First-principles data

We ran r2SCAN+rVV10 on C13H8N2O5 (P-1) and found that its average electron effective mass is 7.30 m_0.

We ran r²SCAN on FeCoRuGe (F-43m) and found that its d ln μ/d ln V of the magnetic moment μ is 0.22 and its inverse volume compressibility is 223 GPa.

When BiCuSnSe3 (P21/m) is calculated with r2SCAN+rVV10, the density of states effective mass for electrons is 1.1 m_0, the effective DOS Nc (T = 300 K) is 2.9e+19 cm⁻³, the energy difference between the first and second conduction bands is 0.00 eV, the valence-band hole effective mass is 0.38 m_0, the hole density-of-states effective mass is 1.9 m_0 and the VB effective density of states at 300 K is 6.6e+19 cm⁻³.

We ran r²SCAN on Sr2Zn3In5 (P-4m2) and found that its hyperbolic bandwidth is 0.00 eV and its mean ε2 over 800–2500 nm (interband only, no Drude term) is 25.

When Na4MnSc3Te8 (R-3m) is calculated with r2SCAN+rVV10, the calculated band-gap energy is 0.00 eV.

We ran r2SCAN+rVV10 on La3AsTe2 (Immm) and found that its hyperbolic bandwidth is 0.00 eV and its mean ε2 over 800–2500 nm (interband only, no Drude term) is 4.5.

We ran r²SCAN on ZrPd5Al4 (P4/mmm) and found that its interband imaginary permittivity ε″ at 3 eV is 6.3 and its interband imaginary permittivity ε″ at 5 eV is 7.4.

When Ba4PdSi3 (Pmm2) is calculated with r²SCAN, the elastic stiffness C44 is 16.4 GPa, the elastic stiffness C55 is 7.9 GPa and the elastic stiffness C66 is 18.3 GPa.